Simulation summary

According to PBEsol ΔSCF on r2SCAN+rVV10 geometries, a surface W atom (bonded to 10 W, and to N of the adsorbate; 0.1 Å above the adsorbate-free surface's top heavy atom) beside intact adsorbed BuNH2 on adsorbate-free W(110) (coverage 0.88 per nm²) (remark: its lab check passed, but had no case like this) has a BE(W 4f7/2) relative to the Fermi edge with single-line experimental calibration of 31.32 eV and a ΔBE(W 4f7/2) vs. the substrate peak of -0.07 eV.